formula & symmetry & method & remark & total (electronic + ionic) dielectric constant & expt. \\
\hline
Mg2CdZnO4 & Cmmm & DFT (PBEsol) & doubtful & 17.5 & - \\
KTl2TaSe4 & I-42m & DFT (PBEsol) & - & 16.0 & - \\
Al4Sb3P & P-43m & DFT (PBEsol) & doubtful & 13.0 & - \\
CuBSSe & I2_12_12_1 & DFT (PBEsol) & - & 10.4 & - \\
CsRbH2Br3Cl & C2 & DFT (PBEsol) & - & 7.5 & - \\
Mg2Zn3S4O & C2 & DFT (PBEsol) & - & 8.6 & - \\
chalcopyrite cadmium silicon arsenide & I-42d & DFT (PBEsol) & doubtful & 16.1 & - \\
Lu2VBiO8 & I-4 & DFT (PBEsol) & - & 29.1 & - \\
Y2VAsO8 & I-4 & DFT (PBEsol) & - & 14.8 & - \\
HfZrTi2O8 & I-4 & DFT (PBEsol) & - & 32.3 & - \\
In2TaNbO8 & P2 & DFT (PBEsol) & - & 19.0 & - \\
MgCu2SiS2Se2 & Fmm2 & DFT (PBEsol) & doubtful & 9.9 & - \\
CaCdV2O7 & C2 & r2SCAN+D3(BJ) & - & 10.2 & - \\
BaSrZrTiO6 & F-43m & DFT (PBEsol) & - & 170.1 & - \\
LiLuSeS & P1 & DFT (PBEsol) & - & 19.0 & - \\
Na2ScSbSe3S & Pm & DFT (PBEsol) & - & 25.0 & - \\
YInGa4N6 & Cm & DFT (PBEsol) & - & 12.4 & - \\
K2PtI3Br & Amm2 & DFT (PBEsol) & doubtful & 6.4 & - \\
KNa2P & Fm-3m & DFT (PBEsol) & doubtful & 17.8 & - \\
Ca6SiGeN6 & R3 & DFT (PBEsol) & doubtful & 15.2 & - \\
SnGe3Se8 & C2 & DFT (PBEsol) & doubtful & 12.2 & - \\
Zn3Al3AsP2S3 & Cm & DFT (PBEsol) & - & 10.2 & - \\
AcOBr & P4/nmm & DFT (PBEsol) & - & 13.5 & - \\
In3Ga2P5 & C2 & DFT (PBEsol) & doubtful & 13.9 & - \\
MgZn2V2O8 & C2/m & r2SCAN+D3(BJ)-ATM & - & 11.0 & MgZn2V2O8 (phase not stated): static permittivity 8.1 (ceramic, microwave frequency) \\
yttrium disilicate & P4_32_12 & DFT (PBEsol) & - & 10.1 & - \\
Sr2PdTeO6 & C2/m & DFT (PBEsol) & - & 12.7 & - \\
Mg4ZnCdO6 & Pm & DFT (PBEsol) & - & 14.7 & - \\
BeZn3SeS3 & R3m & DFT (PBEsol) & - & 8.9 & - \\
Ag2TeI4 & I4/m & DFT (PBEsol) & - & 11.5 & - \\
Ca2ZrPbO6 & R3 & DFT (r2SCAN) & - & 17.9 & - \\
MgGaAlSe2Te2 & P1 & DFT (PBEsol) & - & 10.2 & - \\